Computed values

[r²SCAN+rVV10] one Ar atom on free-standing monolayer 1H-MoS2 with one Mo vacancy, TS geometry for crossing the membrane: pore widening as mean in-plane displacement of the nearest S atoms away from the guest = 0.40 Å
[r²SCAN+rVV10] one Xe atom on suspended single-layer hexagonal BN containing a one-ring (six-atom) vacancy with 6 edge atoms each passivated by a single H, TS geometry for crossing the membrane: pore widening as mean in-plane displacement of the nearest B atoms away from the guest = 0.15 Å
[r²SCAN+rVV10] one H2O molecule on free-standing monolayer h-BN with a triangular 16-atom hole (ten B and six N) whose 12 rim atoms are replaced by O, TS geometry for translocation, relaxed defect not the same on both sides, one termed the upper side: pore expansion ⟨Δr_∥⟩ (mean in-plane displacement of the nearest atoms, positive away from the guest) = 0.00 Å, max. atomic displacement (sheet) = 0.04 Å, substrate deformation energy = 0.01 eV, total magnetic moment μ_tot (spin contribution) = 0.00 Bohr magnetons